First-principles data

Compound & Functional & Remark & Result \\
\hline
film of Ru(0001) on Zr-terminated CaZrO$_3$(010) & r²SCAN+rVV10 & this method failed a lab check: a work of adhesion's change between two substrates & work of separation 1.67 J/m²; work of adhesion (at most twice the metal's surface energy) 1.67 J/m²; contact angle 119 degrees \\
orthorhombic GeSe(100) grown on orthorhombic MgB$_4$(100) & r²SCAN+rVV10 & - & work of separation 0.69 J/m²; shortest distance across 2.35 Å \\